First-principles data

Co₆BSnPb (space group #216) by LDA (remark: doubtful: it includes the strain energy of another functional's geometry) -> alloy formation enthalpy from the Fm-3m parent compounds Co₆BSn₂ and Co₆BPb₂ 39.07 meV per atom